Simulation summary

Q: What does r2SCAN give for Ca1 La1 Pd1 (space group Cmcm, #63) (remark: doubtful: two programs disagree under PBEsol)?
A: The length of lattice vector b is 21.74 Å.

Task: estimate the r2SCAN result for Br3 Cl1 K1 O1 V1 (space group P1, #1) (-0.75% biaxial strain in the (001) plane).
Answer: length of lattice vector b 6.684 Å, lattice parameter c 7.302 Å, density 3.394 g/cm3, mean nearest-neighbour distance 2.279 Å, shortest Br–neighbor distance in the first coordination shell 2.426 Å and longest Br–neighbour distance in the first coordination sphere 2.461 Å

Q: What does HSE06+D3 give for C2 N2 (space group Pbca, #61)?
A: The length of lattice vector b is 7.178 Å, the lattice parameter c is 6.344 Å, the density is 1.243 g/cm3, the mean nearest-neighbour distance is 1.153 Å, the shortest C–neighbor distance in the first coordination shell is 1.153 Å and the longest C–neighbour distance in the first coordination sphere is 1.153 Å.

Q: What does r2SCAN give for S2 Se1 Sn3 (space group Cmcm, #63) (remark: doubtful)?
A: The length of lattice vector b is 18.02 Å.